First-principles data

Within B3PW91, K2Tl3InBr6 (C2) (+1.5% biaxial strain in the (001) plane) is found to have a computed lowest direct bandgap of 3.745 eV.
As2Ga7P2Sb3 (R3m) (at the lattice parameters of In7P2As2Sb3) was studied in DFT-r2SCAN, where its lowest ω_opt(Γ) (< 0 if imaginary) equals 29.73 cm^-1.